DFT results

| Compound | Symmetry | Case | Method | Average phonon linewidth-to-frequency ratio at 150 K from the Boltzmann transport equation with r2SCAN+U [%] | Wave-like tunneling fraction of the lattice thermal conductivity at 150 K from the Boltzmann transport equation with r2SCAN+U [%] |
|---|---|---|---|---|---|
| Ag2BiNi2V2O8(AsO4) | No. 142 | temperature: 150 | Boltzmann equation in r2SCAN+U | 2.50 | 39.00 |